At the DFT (LDA) level, Pt3S2Se4 [C2/m] (C2/m order with 50% unlike pairs) (remark: doubtful) shows a density of states within about 0.2 eV of the Fermi energy of 0.194 states/eV per atom.